{"formula": "cubic Au12Ge", "sg": "#204", "xc": "PET-OMat-S (machine-learned potential)", "frequency of the lowest Γ-point optical mode (negative values denote imaginary frequencies) [cm⁻¹]": 24.01}
{"formula": "monoclinic Pt2NiCuAl6", "sg": "#8", "xc": "PBEsol", "frequency of the lowest Γ-point optical mode (negative values denote imaginary frequencies) [cm⁻¹]": 103.0}
{"formula": "hexagonal Ti6SnSb2", "sg": "#189", "xc": "PET-OMAD-S (machine-learned potential)", "frequency of the lowest Γ-point optical mode (negative values denote imaginary frequencies) [cm⁻¹]": 86.40}
{"formula": "hexagonal Y3RuAl3Sn2", "sg": "#189", "xc": "PET-MAD-S 1.6 (machine-learned potential)", "frequency of the lowest Γ-point optical mode (negative values denote imaginary frequencies) [cm⁻¹]": 108.1}
{"formula": "tetragonal Cs2HgSnTe4", "sg": "#121", "xc": "PET-OMat-S (machine-learned potential)", "frequency of the lowest Γ-point optical mode (negative values denote imaginary frequencies) [cm⁻¹]": 26.34}
{"formula": "monoclinic TiSn3S8", "sg": "#10", "xc": "PET-OMAD-S+D3(BJ) (machine-learned potential)", "remark": "doubtful: it relaxed to a cell whose proportions differ from the given one's by over 8%", "frequency of the lowest Γ-point optical mode (negative values denote imaginary frequencies) [cm⁻¹]": 32.62}
{"formula": "rhombohedral PdNiCu2", "sg": "#166", "xc": "PBEsol", "frequency of the lowest Γ-point optical mode (negative values denote imaginary frequencies) [cm⁻¹]": 79.35}
{"formula": "rhombohedral La3P2", "sg": "#166", "xc": "PET-OMAD-S (machine-learned potential)", "frequency of the lowest Γ-point optical mode (negative values denote imaginary frequencies) [cm⁻¹]": 53.10}
{"formula": "Cd2Zn3S3Se2", "sg": "Imm2", "xc": "PBEsol", "frequency of the lowest Γ-point optical mode (negative values denote imaginary frequencies) [cm⁻¹]": 42.55}
{"formula": "monoclinic Sr2Ir2Si", "sg": "#15", "xc": "PET-OMat-S (machine-learned potential)", "frequency of the lowest Γ-point optical mode (negative values denote imaginary frequencies) [cm⁻¹]": 56.87}
{"formula": "hexagonal RbK2Bi", "sg": "#187", "xc": "PBEsol", "frequency of the lowest Γ-point optical mode (negative values denote imaginary frequencies) [cm⁻¹]": 26.97}
{"formula": "monoclinic IrRh2Co4", "sg": "#12", "xc": "PBEsol", "frequency of the lowest Γ-point optical mode (negative values denote imaginary frequencies) [cm⁻¹]": 110.0}
{"formula": "tetragonal CrFe2Rh", "sg": "#139", "xc": "PBEsol", "remark": "doubtful", "frequency of the lowest Γ-point optical mode (negative values denote imaginary frequencies) [cm⁻¹]": 176.3}
{"formula": "Rb2MgCl2Br2", "sg": "I4/mmm", "xc": "PBEsol", "frequency of the lowest Γ-point optical mode (negative values denote imaginary frequencies) [cm⁻¹]": 47.75, "mean electronic dielectric constant ε∞": 2.863, "static refractive index n(0) averaged over directions": 1.692, "signed birefringence (nε − nω)": 0.006}
{"formula": "hexagonal Au3Ag3Al2", "sg": "#189", "xc": "PBEsol", "frequency of the lowest Γ-point optical mode (negative values denote imaginary frequencies) [cm⁻¹]": 52.22}
{"formula": "RbHgBr3", "sg": "C2/m", "xc": "PET-OMat-S (machine-learned potential)", "frequency of the lowest Γ-point optical mode (negative values denote imaginary frequencies) [cm⁻¹]": 12.16}